amorphous InGaZnO4 with a low mass density of 4.75 g cm⁻³, O atom (bonded to 1 In and 2 Ga; 2.96 Å from the defect) at an O vacancy holding one H (charge -1; as H on metal; the missing O was bonded to 1 In, 2 Ga and 1 Zn; nearest metals Ga at 1.9 Å, Ga at 2.2 Å, In at 2.3 Å, Ga at 2.9 Å and Zn at 3.0 Å) by DFT (r2SCAN) (remark: such values missed their lab check; a learned potential made the glass; metals trap two of the electrons, and in HSE06 such forms are almost never as stable as charge +1) → ¹⁷O quadrupole coupling constant (C_Q) 5.77 MHz, electric-field-gradient (EFG) asymmetry η 0.27